Simulation summary

| crystal | system | functional | remark | result |
|---|---|---|---|---|
| amorphous mixed oxide of indium, gallium and zinc in the atomic proportions 3:2:1 | O atom (bonded to 3 In and 1 Zn; 2.34 Å from the defect) at an O vacancy holding one H (charge -1; as H on metal; the missing O was bonded to 3 In and 1 Ga; nearest metals Ga at 1.6 Å, In at 1.7 Å, In at 2.3 Å, In at 2.5 Å and Ga at 3.7 Å) | r2SCAN meta-GGA | not checked against measurements; a learned potential made the glass; it may ionize in a larger cell; metals trap two of the electrons, and in HSE06 such forms are almost never as stable as charge +1; without the cell's charged background, about 0.2 eV higher per unit of positive charge; with the core hole its sign may differ | initial-state O 1s binding-energy shift (relative to its element's mean in the defect-free film) -0.17 eV; initial-state O 1s binding-energy shift (relative to the same atom without the defect) -0.13 eV |
| amorphous InGaZnO₄ with a low mass density of 5.24 g cm⁻³ | O atom (neighbours Ga at 1.75 Å (which has 3 O), Ga at 1.90 Å (4 O), Zn at 1.96 Å (4 O); 2.95 Å from the defect) at an O vacancy (charge +2; the missing O was bonded to 2 In and 1 Ga; nearest metals In at 2.4 Å, Ga at 2.5 Å, In at 2.6 Å, Ga at 3.2 Å and In at 3.4 Å) | r2SCAN meta-GGA | not checked against measurements; a learned potential made the glass; without the cell's charged background, about 0.2 eV higher per unit of positive charge; with the core hole its sign may differ | initial-state O 1s binding-energy shift (relative to its element's mean in the defect-free film) 1.11 eV; initial-state O 1s binding-energy shift (relative to the same atom without the defect) 1.18 eV |
| amorphous In-Ga oxide (In:Ga = 1:5) | O atom (bonded to 3 In and 1 Ga; 3.67 Å from the defect) at interstitial H (charge +1; as a hydroxyl; nearest metals Ga at 2.3 Å, Ga at 2.4 Å, Ga at 2.5 Å, In at 3.1 Å and In at 3.2 Å) | r2SCAN meta-GGA | not checked against measurements; a learned potential made the glass; without the cell's charged background, about 0.2 eV higher per unit of positive charge; with the core hole its sign may differ | initial-state O 1s binding-energy shift (relative to its element's mean in the defect-free film) 0.13 eV; initial-state O 1s binding-energy shift (relative to the same atom without the defect) 0.23 eV |
| a-In-Ga-O (cation ratio In:Ga = 1:1) | O atom (bonded to 2 In and 1 Ga; 3.34 Å from the defect) at an O vacancy holding one H (charge +1; as H on metal; the missing O was bonded to 3 In; nearest metals In at 2.0 Å, In at 2.1 Å, In at 2.5 Å, Ga at 3.2 Å and In at 3.5 Å) | r2SCAN meta-GGA | not checked against measurements; a learned potential made the glass; without the cell's charged background, about 0.2 eV higher per unit of positive charge; with the core hole its sign may differ | initial-state O 1s binding-energy shift (relative to its element's mean in the defect-free film) -0.31 eV; initial-state O 1s binding-energy shift (relative to the same atom without the defect) 0.11 eV |
| a-Ga-Zn-O (cation ratio Ga:Zn = 1:5) | O atom (bonded to 1 Ga and 2 Zn; 3.64 Å from the defect) at an O vacancy holding one H (charge -1; as H on metal; the missing O was bonded to 2 Ga and 1 Zn; nearest metals Ga at 1.7 Å, Zn at 1.8 Å, Ga at 2.5 Å, Zn at 3.1 Å and Zn at 3.3 Å) | r2SCAN meta-GGA | not checked against measurements; a learned potential made the glass; metals trap two of the electrons, and in HSE06 such forms are almost never as stable as charge +1; without the cell's charged background, about 0.2 eV higher per unit of positive charge; with the core hole its sign may differ | initial-state O 1s binding-energy shift (relative to its element's mean in the defect-free film) -0.29 eV; initial-state O 1s binding-energy shift (relative to the same atom without the defect) -0.08 eV |
| amorphous mixed oxide of indium, gallium and zinc in the atomic proportions 1:1:2 | O atom (bonded to 1 In, 1 Ga and 1 Zn; 3.26 Å from the defect) at an O vacancy holding one H (charge +1; as H on metal; the missing O was bonded to 2 Ga and 1 Zn; nearest metals Ga at 1.8 Å, Ga at 2.1 Å, Ga at 3.2 Å, Zn at 3.4 Å and Zn at 3.4 Å) | r2SCAN meta-GGA | not checked against measurements; a learned potential made the glass; includes a lasting rearrangement of the glass; without the cell's charged background, about 0.2 eV higher per unit of positive charge; with the core hole its sign may differ | initial-state O 1s binding-energy shift (relative to its element's mean in the defect-free film) -0.41 eV; initial-state O 1s binding-energy shift (relative to the same atom without the defect) 0.03 eV |
| amorphous mixed oxide of indium, gallium and zinc in the atomic proportions 2:1:1 | O atom (bonded to 2 In, 1 Ga and 1 Zn; 3.82 Å from the defect) at interstitial H (charge -1; as a hydroxyl; nearest metals Zn at 2.1 Å, Zn at 2.3 Å, Ga at 2.3 Å, In at 2.7 Å and In at 3.0 Å) | r2SCAN meta-GGA | not checked against measurements; a learned potential made the glass; it may ionize in a larger cell; metals trap two of the electrons, and in HSE06 such forms are almost never as stable as charge +1; without the cell's charged background, about 0.2 eV higher per unit of positive charge; with the core hole its sign may differ | initial-state O 1s binding-energy shift (relative to its element's mean in the defect-free film) 0.15 eV; initial-state O 1s binding-energy shift (relative to the same atom without the defect) 0.44 eV |
| all-amorphous HfO₂-on-InGaZn₄O₇ stack | model's only O atom bonded to four Zn in the amorphous InGaZn4O7 in a stack | PBEsol on HSE06 geometries | atoms' shifts narrowly missed their lab check; one small model of the interface | initial-state O 1s binding-energy shift (relative to the mean line inside the amorphous InGaZn4O7) 0.00 eV |